## monoclinic Ta4CN3 (Pm)
r²SCAN results
mean radius of the first coordination shell around the tantalum site: 2.167 Å